DFT results

chalcopyrite ZnSnAs₂, Nb incorporated on the Sn sublattice, 1 out of 8 by PBEsol+DMFT => maximum PM-phase persistent d-shell moment 0.911 μB, largest instantaneous d-shell moment m_inst 1.845 μB
(100) Mn₂AlSi surface [I4/mmm, #139], 7.5-Å-thick slab by PBEsol+DMFT => maximum PM-phase persistent d-shell moment 3.082 μB, largest instantaneous d-shell moment m_inst 3.317 μB
Zr₂VSe₆ [R3̄, #148] by PBEsol+DMFT => maximum PM-phase persistent d-shell moment 1.301 μB, largest instantaneous d-shell moment m_inst 2.068 μB, QP mass enhancement 2.111
Cr₃Fe₃GeAs₂ [P6̄2m, #189] by PBEsol+DMFT => maximum PM-phase persistent d-shell moment 2.324 μB, largest instantaneous d-shell moment m_inst 2.908 μB
(100) BaVNiP₂ surface [I4̄m2, #119], 3.9-Å-thick slab by PBEsol+DMFT => maximum PM-phase persistent d-shell moment 1.488 μB, largest instantaneous d-shell moment m_inst 2.195 μB
rhombohedral LaFeO₃ [R3̄c, #167] by PBEsol+DMFT => maximum PM-phase persistent d-shell moment 4.638 μB, largest instantaneous d-shell moment m_inst 4.670 μB
Fe2Sb3 [R-3c] by PBEsol+DMFT => maximum PM-phase persistent d-shell moment 0.429 μB, largest instantaneous d-shell moment m_inst 1.746 μB, QP mass enhancement 1.517
CoPdSb₂ [P3̄m1, #164] by PBEsol+DMFT => maximum PM-phase persistent d-shell moment 0.191 μB, largest instantaneous d-shell moment m_inst 1.358 μB, QP mass enhancement 1.273